DFT results

formula	symmetry	system	functional	remark	result
Al₂Ti	Cmmm, #65	0.2 at.% Al excess, a < b	RPBE + dilute-defect thermodynamics	the same calculation in r2SCAN missed its lab check on diffusion in compounds; may not be converged with the cell's size	effective activation energy at 300 °C of diffusion by the Al antisite-vacancy pair, formation plus migration (along b) 2.73 eV
Os₂Al₃	I4/mmm, #139	0.2 at% Os above stoichiometry	PBEsol + dilute-defect thermodynamics	the same calculation in r2SCAN missed its lab check on diffusion in compounds; a lower path may exist; uses lower magnetic states in which it wasn't relaxed	effective activation energy at 300 °C of diffusion by the Al antisite-vacancy pair, formation plus migration (along c) 7.91 eV; effective activation energy at 300 °C of diffusion by the Os antisite-vacancy pair, formation plus migration (along c) 4.09 eV; effective activation energy at 300 °C of diffusion by the divacancy, formation plus migration (along c) 7.44 eV; effective activation energy at 300 °C of diffusion by the Al interstitial, formation plus migration (along c) 7.62 eV; effective activation energy at 300 °C of diffusion by the Os interstitial, formation plus migration (along c) 6.61 eV